formula	space group	system	functional	remark	result
VCuRh2	#225	-	HSE06	-	volume 13 Å³ per atom
GaAlAuPt3Mg4	#1	-	optB88-vdW	doubtful: it includes the strain energy of another functional's geometry	energy of mixing from Mg4Pt3AuGa2 and Mg4Pt3AuAl2 in the C2 structure -0.780 meV/atom
Ti3MoC4	#139	-	PBEsol	-	bulk modulus 297 GPa
Hf2ZrS3Se3	P3m1	at 0.5 GPa	HSE06+D3	without LO-TO splitting	highest zone-center phonon 339 cm⁻¹